Computed values

At the LAK on r2SCAN geometries level, a Ga atom (bonded to 4 O; 3.36 Å from the defect) at an O vacancy (charge +2; the missing O was bonded to 3 Ga; nearest metals Ga at 2.0 Å, Ga at 2.0 Å, Ga at 2.3 Å, Ga at 2.8 Å and Ga at 3.0 Å) in amorphous In-Ga oxide (In:Ga = 1:5) (remark: such values missed their lab check; a learned potential made the glass) shows a quadrupole coupling C_Q of ⁷¹Ga of -15.7 MHz.

At the r2SCAN with semicore states level, a Ga atom (bonded to 5 O at 1.91 to 2.00 Å) in amorphous In-Ga-O with In:Ga = 1:2 (defect-free, melt-quenched sample 3) (remark: such values missed their lab check; a learned potential made the glass) shows a quadrupole coupling C_Q of ⁷¹Ga of -14.4 MHz.

At the HSE06 on r2SCAN geometries level, a Ga atom (bonded to 5 O; 3.69 Å from the defect) at an O vacancy holding one H (charge -1; as H on metal; the missing O was bonded to 3 Ga; nearest metals Ga at 1.4 Å, Ga at 1.7 Å, Ga at 2.1 Å, Ga at 3.1 Å and Ga at 3.5 Å) in Ga2O3 with an amorphous structure (remark: such values missed their lab check; a learned potential made the glass; metals trap two of the electrons; the sign means little, as η is near 1) shows a quadrupole coupling C_Q of ⁷¹Ga of -19.4 MHz.

At the HSE06 on r2SCAN geometries level, a Ga atom (neighbours O at 1.83, 1.84 and 1.89 Å; H at 1.55 Å; nearest metal Ga at 2.88 Å; 1.55 Å from the defect) at interstitial H (charge -1; as H on metal; nearest metals Ga at 1.5 Å, Ga at 2.5 Å, Ga at 2.8 Å, Ga at 3.0 Å and Ga at 3.1 Å) in amorphous Ga-Zn-O with Ga:Zn = 2:1 (remark: such values missed their lab check; a learned potential made the glass; usually not the lowest form at this charge; the sign means little, as η is near 1) shows a quadrupole coupling C_Q of ⁷¹Ga of 15.8 MHz and a field-gradient asymmetry η of 0.99.

At the r2SCAN with semicore states level, a Ga atom (bonded to 4 O at 1.83 to 1.88 Å) (the higher in coupling of 2 such) in non-crystalline In–Ga–Zn oxide with [In]:[Ga]:[Zn] = 2:3:1 (defect-free, melt-quenched sample 5) (remark: such values missed their lab check; a learned potential made the glass) shows a quadrupole coupling C_Q of ⁷¹Ga of 13.0 MHz.

At the HSE06 on r2SCAN geometries level, a Ga atom (bonded to 5 O; to 4 O without the defect; 3.80 Å from the defect) at an O vacancy with one H 2.0 Å away (charge -1; as H on metal; the missing O was bonded to 3 Ga; the metals nearest to the vacant site are Ga at 1.2 Å, Ga at 1.5 Å, Ga at 2.9 Å, Ga at 3.3 Å and Ga at 3.5 Å) in amorphous Ga-Zn-O with Ga:Zn = 5:1 (remark: such values missed their lab check; a learned potential made the glass; metals trap two of the electrons; includes a lasting rearrangement of the glass) shows a quadrupole coupling C_Q of ⁷¹Ga of 18.4 MHz.

According to r2SCAN, a Ga atom (bonded to 4 O; 3.05 Å from the defect) at an O vacancy holding one H (charge +1; as H on metal; the missing O was bonded to 1 In and 2 Zn; nearest metals Zn at 1.9 Å, In at 1.9 Å, Zn at 1.9 Å, Ga at 3.5 Å and Ga at 3.7 Å) in non-crystalline In–Ga–Zn oxide with [In]:[Ga]:[Zn] = 1:2:1 (remark: such values missed their lab check; a learned potential made the glass; includes a lasting rearrangement of the glass; the sign means little, as η is near 1) has a quadrupole coupling C_Q of ⁷¹Ga of -20.1 MHz and a field-gradient asymmetry η of 0.98.

At the r2SCAN level, a Ga atom (bonded to 4 O; 3.90 Å from the defect) at an O vacancy (charge 0; the missing O was bonded to 3 Ga; nearest metals Ga at 1.4 Å, Ga at 1.7 Å, Ga at 2.0 Å, Ga at 3.3 Å and Ga at 3.7 Å) in non-crystalline In–Ga–Zn oxide with [In]:[Ga]:[Zn] = 1:4:1 (remark: such values missed their lab check; a learned potential made the glass; includes a lasting rearrangement of the glass) shows a quadrupole coupling C_Q of ⁷¹Ga of -19.1 MHz and a field-gradient asymmetry η of 0.64.

According to r2SCAN with semicore states, a Ga atom (bonded to 4 O at 1.79 to 1.89 Å) (the higher in coupling of 2 such) in amorphous In-Ga-O with In:Ga = 1:1 (defect-free, melt-quenched sample 5) (remark: such values missed their lab check; a learned potential made the glass) has a quadrupole coupling C_Q of ⁷¹Ga of -16.9 MHz.